Calculated properties

1. 4H-SiC, $\mathrm{Ta_{Si}}$, 1×10²⁰ cm⁻³ defects of charge +1 on quasi-cubic Si sites of the 4H lattice, mean over crystal directions, ignoring scattering by free carriers: HSE06 (partly with r²SCAN force constants) + T-matrix and Boltzmann transport (remark: the same calculation in r2SCAN missed its lab check on dopants that give free carriers; the defect's scattering is probably a little low; from a small supercell, whose images affect the defect strongly) κ$_{ph}$ at T = 200 K 185 W/mK, κ$_{ph}$ at T = 400 K 112 W/mK, κ$_{ph}$ at T = 600 K 82.8 W/mK